{"formula": "single gas-phase pair of neutral Ne and Ir atoms", "case": "ΔE = E_pair − ΣE_atom, lowest electronic state identified", "xc": "scalar-relativistic MP2", "remark": "not checked against measurements", "interaction energy (0.3 Å apart) [eV]": 4709.8, "interaction energy (0.35 Å apart) [eV]": 3142.0, "interaction energy (0.4 Å apart) [eV]": 2183.7, "interaction energy (0.45 Å apart) [eV]": 1562.4, "interaction energy (0.5 Å apart) [eV]": 1135.3, "interaction energy (0.6 Å apart) [eV]": 616.7}
{"formula": "an isolated pair of neutral Mg and Kr atoms", "case": "lowest electronic state found, relative to the separate atoms", "xc": "scalar-relativistic MP2", "remark": "not checked against measurements", "interaction energy (0.5 Å apart) [eV]": 907.8, "interaction energy (0.6 Å apart) [eV]": 530.1, "interaction energy (0.7 Å apart) [eV]": 312.5, "interaction energy (0.8 Å apart) [eV]": 193.7, "interaction energy (0.9 Å apart) [eV]": 127.4, "interaction energy (1 Å apart) [eV]": 87.94}
{"formula": "single gas-phase pair of neutral N and Cu atoms", "case": "ΔE = E_pair − ΣE_atom, lowest electronic state identified", "xc": "scalar-relativistic PBE0", "remark": "not checked against measurements", "interaction energy (0.125 Å apart) [eV]": 9779.6, "interaction energy (0.15 Å apart) [eV]": 7064.6, "interaction energy (0.2 Å apart) [eV]": 3998.7, "interaction energy (0.25 Å apart) [eV]": 2470.8, "interaction energy (0.3 Å apart) [eV]": 1641.1, "interaction energy (0.35 Å apart) [eV]": 1146.1}
{"formula": "an isolated pair of neutral Se and Xe atoms", "case": "lowest electronic state found, relative to the separate atoms", "xc": "scalar-relativistic LDA", "remark": "not checked against measurements", "interaction energy (0.7 Å apart) [eV]": 901.6, "interaction energy (0.8 Å apart) [eV]": 548.0, "interaction energy (0.9 Å apart) [eV]": 341.9, "interaction energy (1 Å apart) [eV]": 221.9, "interaction energy (1.1 Å apart) [eV]": 148.5, "interaction energy (1.2 Å apart) [eV]": 101.0}
{"formula": "single gas-phase pair of neutral S and Cd atoms", "case": "ΔE = E_pair − ΣE_atom, lowest electronic state identified", "xc": "scalar-relativistic PBE0", "remark": "not checked against measurements", "interaction energy (1.2 Å apart) [eV]": 46.23, "interaction energy (1.3 Å apart) [eV]": 30.07, "interaction energy (1.4 Å apart) [eV]": 19.28, "interaction energy (1.5 Å apart) [eV]": 11.98, "interaction energy (1.6 Å apart) [eV]": 7.054, "interaction energy (1.8 Å apart) [eV]": 1.615}
{"formula": "single gas-phase pair of neutral Be and I atoms", "case": "ΔE = E_pair − ΣE_atom, lowest electronic state identified", "xc": "scalar-relativistic LDA", "remark": "not checked against measurements", "interaction energy (1.6 Å apart) [eV]": 0.937, "interaction energy (1.8 Å apart) [eV]": -2.050, "interaction energy (2 Å apart) [eV]": -3.151}
{"formula": "an isolated pair of neutral Cl and W atoms", "case": "lowest electronic state found, relative to the separate atoms", "xc": "scalar-relativistic Hartree-Fock", "remark": "not checked against measurements", "interaction energy (0.3 Å apart) [eV]": 7343.4, "interaction energy (0.35 Å apart) [eV]": 4908.7, "interaction energy (0.4 Å apart) [eV]": 3397.5, "interaction energy (0.45 Å apart) [eV]": 2392.3, "interaction energy (0.5 Å apart) [eV]": 1714.8, "interaction energy (0.6 Å apart) [eV]": 943.0}
{"formula": "single gas-phase pair of neutral Li and Rh atoms", "case": "ΔE = E_pair − ΣE_atom, lowest electronic state identified", "xc": "scalar-relativistic ωB97M-V", "remark": "not checked against measurements", "interaction energy (0.8 Å apart) [eV]": 59.07, "interaction energy (0.9 Å apart) [eV]": 35.32, "interaction energy (1 Å apart) [eV]": 20.88, "interaction energy (1.1 Å apart) [eV]": 12.22, "interaction energy (1.2 Å apart) [eV]": 7.088, "interaction energy (1.3 Å apart) [eV]": 4.064}
{"formula": "single gas-phase pair of neutral Mg and Rb atoms", "case": "ΔE = E_pair − ΣE_atom, lowest electronic state identified", "xc": "scalar-relativistic PBE0", "remark": "not checked against measurements", "interaction energy (1.1 Å apart) [eV]": 67.38, "interaction energy (1.2 Å apart) [eV]": 48.27, "interaction energy (1.3 Å apart) [eV]": 34.58, "interaction energy (1.4 Å apart) [eV]": 24.87, "interaction energy (1.5 Å apart) [eV]": 18.05, "interaction energy (1.6 Å apart) [eV]": 13.31}
{"formula": "single gas-phase pair of neutral Mo and Re atoms", "case": "ΔE = E_pair − ΣE_atom, lowest electronic state identified", "xc": "scalar-relativistic ωB97M-V", "remark": "not checked against measurements", "interaction energy (0.35 Å apart) [eV]": 10527.3, "interaction energy (0.4 Å apart) [eV]": 7215.6, "interaction energy (0.45 Å apart) [eV]": 5039.3, "interaction energy (0.5 Å apart) [eV]": 3548.6, "interaction energy (0.6 Å apart) [eV]": 1886.7, "interaction energy (0.7 Å apart) [eV]": 1078.7}
{"formula": "single gas-phase pair of neutral Ne and Ni atoms", "case": "ΔE = E_pair − ΣE_atom, lowest electronic state identified", "xc": "scalar-relativistic Hartree-Fock", "remark": "not checked against measurements", "interaction energy (1 Å apart) [eV]": 45.13, "interaction energy (1.1 Å apart) [eV]": 28.28, "interaction energy (1.2 Å apart) [eV]": 18.16, "interaction energy (1.3 Å apart) [eV]": 11.47, "interaction energy (1.4 Å apart) [eV]": 7.351, "interaction energy (1.5 Å apart) [eV]": 4.874}
{"formula": "single gas-phase pair of neutral C and Sn atoms", "case": "ΔE = E_pair − ΣE_atom, lowest electronic state identified", "xc": "scalar-relativistic PBE0", "remark": "not checked against measurements", "interaction energy (1.6 Å apart) [eV]": -0.200, "interaction energy (1.8 Å apart) [eV]": -2.662}
{"formula": "single gas-phase pair of neutral Rb and Ta atoms", "case": "ΔE = E_pair − ΣE_atom, lowest electronic state identified", "xc": "scalar-relativistic Hartree-Fock", "remark": "not checked against measurements; lacks spin-orbit coupling, which matters here", "interaction energy (1.8 Å apart) [eV]": 11.72, "interaction energy (2 Å apart) [eV]": 6.043, "interaction energy (2.2 Å apart) [eV]": 3.312, "interaction energy (2.4 Å apart) [eV]": 1.995, "interaction energy (2.6 Å apart) [eV]": 1.310, "interaction energy (2.8 Å apart) [eV]": 0.780}
{"formula": "an isolated pair of neutral B and W atoms", "case": "lowest electronic state found, relative to the separate atoms", "xc": "scalar-relativistic MP2", "remark": "not checked against measurements; lacks spin-orbit coupling, which matters here", "interaction energy (0.7 Å apart) [eV]": 187.4, "interaction energy (0.8 Å apart) [eV]": 110.3, "interaction energy (0.9 Å apart) [eV]": 65.36, "interaction energy (1 Å apart) [eV]": 38.85, "interaction energy (1.1 Å apart) [eV]": 22.64, "interaction energy (1.2 Å apart) [eV]": 12.83}
{"formula": "an isolated pair of neutral Rb and Cd atoms", "case": "lowest electronic state found, relative to the separate atoms", "xc": "scalar-relativistic Hartree-Fock", "remark": "not checked against measurements", "interaction energy (3.5 Å apart) [eV]": 0.255}
{"formula": "an isolated pair of neutral Li and Cd atoms", "case": "lowest electronic state found, relative to the separate atoms", "xc": "scalar-relativistic Hartree-Fock", "remark": "not checked against measurements", "interaction energy (0.8 Å apart) [eV]": 78.25, "interaction energy (0.9 Å apart) [eV]": 50.61, "interaction energy (1 Å apart) [eV]": 33.25, "interaction energy (1.1 Å apart) [eV]": 22.49, "interaction energy (1.2 Å apart) [eV]": 15.70, "interaction energy (1.3 Å apart) [eV]": 11.29}